Computed values

1. Re diffusion along the coincidence interface of Rh(111) with Ti-terminated TiN(111), matched at 16:13 surface cells, rotated by 13.9°, TiN strained by -0.4% and -0.4%: GGA-PBEsol (remark: the same calculation in r2SCAN missed its lab check; an idealized interface; metastable, as the host can rebuild around the defect; not relaxed in its magnetic state) energy of the pair of substitutional Re and a vacancy on Rh sites above the most stable state of Re there 1.47 eV
2. CTa (Fm3̄m), S in an interstitial position, S on the C site with the host atom pushed off it, p(H₂S) = p(H₂) = 1 bar, assuming no compound formation: RPBE on rescaled r2SCAN geometries (remark: not checked against measurements; the small cell strains the interstitial, raising its energy) log10 of the solubility in S atoms per host atom (100 °C) -100.8, log10 of the solubility in S atoms per host atom (400 °C) -56.8, log10 of the solubility in S atoms per host atom (800 °C) -36.3
3. P vacancy near the interface of Al₂O₃ on InP(001) with In surface termination, 1.9 Å into the InP from interface 2, the lower cation-terminated (001) face of InP against Al2O3, at a site bonded to 4 In: HSE (remark: one site in one model; one charge is only metastable; includes a wider rearrangement of the stack; this method missed its lab check) transition level above valence band of amorphous Al2O3 (0/-3) 3.11 eV, transition level below conduction band of amorphous Al2O3 (0/-3) 2.33 eV
4. MgO, F replacing O next to H in an interstitial position, defect charge 0, point group C3v: RPBE at r2SCAN's lattice mean distance from H to 3 Mg neighbours (for the defect's H) 1.755 Å, bond length F-H (at the defect) 1.890 Å
5. one Pt atom adsorbed on clean p(2×2)-reconstructed Ge(100) with asymmetric dimers, adsorbate–surface reactions permitted: rev-vdW-DF2 (remark: the same calculation in r2SCAN+rVV10 missed its lab check; it reacts with the surface, and a lower structure may well be missing; the program warned about an electronic state) binding energy against the free atom (positive if bound) 5.89 eV
6. a-Ga-Zn-O (cation ratio Ga:Zn = 1:5), Zn atom (bonded to 4 O; 3.62 Å from the defect) at an O vacancy holding two H (charge +2; as one H on metal and a hydroxyl; the missing O was bonded to 4 Zn; nearest metals Zn at 1.9 Å, Zn at 1.9 Å, Zn at 2.3 Å, Zn at 2.9 Å and Zn at 3.1 Å): HSE06 on r2SCAN geometries (remark: such values missed their lab check; a learned potential made the glass) quadrupole coupling C_Q of ⁶⁷Zn 15.5 MHz
7. galena (PbS), K in an interstitial position: r2SCAN+rVV10 distance from the K atom to its nearest neighbour, S (charge +1) 2.85 Å
8. amorphous In-Zn oxide (In:Zn = 5:1), O atom (of a hydroxyl; neighbours Zn at 2.04 Å (which has 4 O), In at 2.25 Å (6 O), In at 2.37 Å (6 O); H at 0.969 Å; 0.97 Å from the defect) at interstitial H (charge +1; as a hydroxyl; nearest metals Zn at 2.3 Å, Zn at 2.3 Å, In at 2.5 Å, In at 2.6 Å and In at 2.7 Å): LAK ΔSCF on r2SCAN geometries (remark: a learned potential made the glass; without the cell's charged background, about 0.2 eV higher per unit of positive charge) core-level O 1s binding-energy shift (relative to its element's mean in the defect-free film) 1.88 eV
9. gaseous GeHF2, name: difluorogermyl radical: G0W0@ωB97X-D3(BJ)//ωB97X-D3(BJ) (remark: not checked against measurements) binding energy of occupied level 1 (counted from the highest, with levels of like energy grouped) 10.4 eV, binding energy of occupied level 2 (counted from the highest, with levels of like energy grouped) 13.9 eV, binding energy of occupied level 3 (counted from the highest, with levels of like energy grouped) 14.5 eV, binding energy of occupied level 4 (counted from the highest, with levels of like energy grouped) 14.8 eV, binding energy of occupied level 5 (counted from the highest, with levels of like energy grouped) 15.2 eV, binding energy of occupied level 6 (counted from the highest, with levels of like energy grouped) 15.4 eV
10. F-terminated m-HfO₂(1̄11) (18.3 F nm⁻²), Cl atom (bonded to Al; one of 2 alike) of intact adsorbed AlCl3, surface coverage 0.76 nm⁻²: HSE06 ΔSCF on r2SCAN+rVV10 geometries (remark: its lab check passed, but had no case like this; the surface is metastable, as it has a lower form; a bond of the surface opens) core-level Cl 2p3/2 binding energy (from the vacuum level of the adsorbate-free surface, calibrated to one measured line) 205.78 eV
11. a-Ga-Zn-O (cation ratio Ga:Zn = 1:1), Ga atom (with a share of the trapped electrons; neighbours O at 1.88, 1.91 and 2.00 Å; nearest metal Zn at 2.38 Å; 1.34 Å from the defect) at an O vacancy with one H 4.0 Å away (charge -1; as H on metal; the missing O was bonded to 2 Ga and 2 Zn; the metals nearest to the vacant site are Ga at 1.3 Å, Zn at 1.8 Å, Zn at 2.1 Å, Zn at 3.2 Å and Zn at 3.4 Å): LAK ΔSCF on r2SCAN geometries (remark: not checked against measurements; a learned potential made the glass; metals trap two of the electrons; without the cell's charged background, about 0.2 eV higher per unit of positive charge) core-level Ga 2p binding-energy shift (relative to its element's mean in the defect-free film) -1.00 eV
12. aqueous [Sn(C2H3O2)2(H2O)2], seesaw, singlet, ligand bound by 2 carboxyl O; ligand, in any protonation state: acetate: ωB97M-V/SMD//B3LYP-D4 with 12 explicit outer waters total intrinsic atomic orbital charge on the outer waters -0.04 e